Simulation summary

formula  functional  work of separation per unit area [J/m^2]  minimum distance across the interface d_min [Å]  interface dipole potential [eV]
AlF3(11-20) on Ba3MgNb2O9(11-20)  r2SCAN+rVV10  1.65  1.80  3.17